Calculated properties

[r2SCAN with HSE06 band edges] cubic ordered ZnSe0.75S0.25 (P-43m, No. 215), Ho atom occupying a Zn lattice site (HoZn), in the growth that favours it most: formation energy with Fermi level at valence band top (charge +1) = -0.13 eV, formation energy with Fermi level at valence band top (charge 0) = 2.43 eV, formation energy with Fermi level at valence band top (charge -1) = 5.43 eV
[r2SCAN+rVV10 with HSE06 band edges] antiperovskite IK3O, H interstitial defect (H_i), in the growth that favours it most (remark: further charges may be stable): formation energy with Fermi level at valence band top (charge +1) = -1.16 eV, formation energy with Fermi level at valence band top (charge -1) = 3.26 eV
[r2SCAN with HSE06 band edges] monoclinic Cs3O8P2Y (P2_1, No. 4), Cs monovacancy (VCs), site 2a at 0.01 0 0.3, in the growth that favours it most (remark: further charges may be stable): formation energy with Fermi level at valence band top (charge 0) = 1.45 eV, formation energy with Fermi level at valence band top (charge -1) = 2.98 eV
[r2SCAN with HSE06 band edges] monoclinic Ga2Ge2O8Sr (P2_1/c, No. 14), Ge monovacancy (VGe), site 4e at 0.44 0.7 0.06, in the growth that favours it most (remark: further charges may be stable): formation energy with Fermi level at valence band top (charge -2) = 12.19 eV, formation energy with Fermi level at valence band top (charge -3) = 16.37 eV, formation energy with Fermi level at valence band top (charge -4) = 20.22 eV
[r2SCAN+rVV10 with HSE06 band edges] orthorhombic As2Ba2Mg (Cmc2_1, No. 36), Al atom occupying a Mg lattice site (AlMg), in the growth that favours it most: formation energy with Fermi level at valence band top (charge +1) = -0.45 eV, formation energy with Fermi level at valence band top (charge 0) = 0.99 eV, formation energy with Fermi level at valence band top (charge -1) = 2.85 eV
[r2SCAN with HSE06 band edges] orthorhombic B2CsNbO6 (Pmn2_1, No. 31), Cs monovacancy (VCs), in the growth that favours it most (remark: further charges may be stable): formation energy with Fermi level at valence band top (charge 0) = 2.12 eV, formation energy with Fermi level at valence band top (charge -1) = 3.34 eV
[r2SCAN with HSE06 band edges] γ-Ca2SiO4 (Pnma), Nd on Ca's site, site 4c at 0.22 0.25 0.49, in the growth that favours it most (remark: further charges may be stable): formation energy with Fermi level at valence band top (charge +1) = -4.02 eV
[r2SCAN with HSE06 band edges] trigonal N3ScY2 (P-3m1, No. 164), Zr atom occupying a Sc lattice site (ZrSc), in the growth that favours it most (remark: further charges may be stable; Its formation energy is below zero at every Fermi level, so either the crystal takes up this defect in bulk, or a competing phase that would limit it isn't listed): formation energy with Fermi level at valence band top (charge +1) = -1.61 eV, formation energy with Fermi level at valence band top (charge 0) = -0.62 eV
[r2SCAN with HSE06 band edges] tetragonal Al2MgN4Si (I-42m, No. 121), Si-on-Al antisite (SiAl), in the growth that favours it most: formation energy with Fermi level at valence band top (charge +1) = -2.98 eV, formation energy with Fermi level at valence band top (charge 0) = 1.43 eV
[r2SCAN with HSE06 band edges] tetragonal ordered In0.5Al0.5N (I-42d, No. 122), N-on-In antisite (NIn), in equilibrium with the phases into which the crystal would decompose: formation energy with Fermi level at valence band top (charge +2) = 4.93 eV, formation energy with Fermi level at valence band top (charge +1) = 5.72 eV, formation energy with Fermi level at valence band top (charge 0) = 7.26 eV, formation energy with Fermi level at valence band top (charge -1) = 9.50 eV, formation energy with Fermi level at valence band top (charge -2) = 13.00 eV
[r2SCAN with HSE06 band edges] trigonal barium zinc oxide (P3_121, No. 152), Zn monovacancy (VZn), in the growth that favours it most (remark: further charges may be stable): formation energy with Fermi level at valence band top (charge +2) = 1.51 eV, formation energy with Fermi level at valence band top (charge +1) = 1.86 eV, formation energy with Fermi level at valence band top (charge -1) = 4.06 eV, formation energy with Fermi level at valence band top (charge -2) = 5.47 eV
[r2SCAN+rVV10 with HSE06 band edges] Ga2TeS2 (Cc), S on Ga's site, site 4a at 0 0.07 0, in the growth that favours it most: formation energy with Fermi level at valence band top (charge +3) = 3.05 eV, formation energy with Fermi level at valence band top (charge +2) = 2.46 eV, formation energy with Fermi level at valence band top (charge +1) = 2.22 eV, formation energy with Fermi level at valence band top (charge 0) = 2.95 eV, formation energy with Fermi level at valence band top (charge -1) = 4.00 eV, formation energy with Fermi level at valence band top (charge -2) = 5.86 eV
[r2SCAN with HSE06 band edges] orthorhombic BO2SeY (Cmc2_1, No. 36), N atom occupying an O lattice site (NO), site 4a at 0 0.03 0.08, in the growth that favours it most: formation energy with Fermi level at valence band top (charge 0) = 2.27 eV, formation energy with Fermi level at valence band top (charge -1) = 2.39 eV
[r2SCAN with HSE06 band edges] cubic ordered Ga0.875Al0.125As (F-43m, No. 216), As-on-Ga antisite (AsGa), site 4a at 0 0 0, in the growth that favours it most (remark: further charges may be stable): formation energy with Fermi level at valence band top (charge +2) = 0.38 eV, formation energy with Fermi level at valence band top (charge +1) = 0.74 eV, formation energy with Fermi level at valence band top (charge 0) = 1.54 eV
[r2SCAN+rVV10 with HSE06 band edges] trigonal BiSiTe3 (P-31m, No. 162), Te monovacancy (VTe), in the growth that favours it most (remark: further charges may be stable): formation energy with Fermi level at valence band top (charge +2) = 1.42 eV, formation energy with Fermi level at valence band top (charge +1) = 1.76 eV, formation energy with Fermi level at valence band top (charge 0) = 1.60 eV, formation energy with Fermi level at valence band top (charge -2) = 3.06 eV, formation energy with Fermi level at valence band top (charge -3) = 4.41 eV, formation energy with Fermi level at valence band top (charge -4) = 5.91 eV
[r2SCAN with HSE06 band edges] cubic lutetium aluminium garnet (Ia-3d, No. 230), Al interstitial (Al_i), in the growth that favours it most (remark: further charges may be stable): formation energy with Fermi level at valence band top (charge +3) = -7.96 eV, formation energy with Fermi level at valence band top (charge +2) = -3.02 eV, formation energy with Fermi level at valence band top (charge +1) = 2.36 eV